Calculated properties

## missing O atom near the SiO2-on-4H-SiC interface on the polar faces (model 3), d = 1.1 Å into a-SiO2 from interface 1, 4H-SiC(0001) Si face / a-SiO2, 2 Si nearest neighbors
r2SCAN results
remark: one site in one model; one charge is only metastable; the same calculation in HSE06 missed its lab check
transition level above valence band of 4H-SiC (0/-1): 3.05 eV

## interstitial C near the interface of Al2O3 on 4H-SiC(0001), 4.4 Å into the amorphous Al2O3 from interface 2, the C face, (000-1), of 4H-SiC against Al2O3, bonded to 1 Al + 2 O at charge +2, bonded to 3 Al + 1 O at charge -2
r2SCAN results
remark: one site in one model; a metastable level in HSE06; includes a wider rearrangement of the stack; not converged with the cell's size; the same calculation in HSE06 missed its lab check
transition level above valence band of 4H-SiC (+2/+1): 1.38 eV
transition level above valence band of 4H-SiC (+1/0): 0.68 eV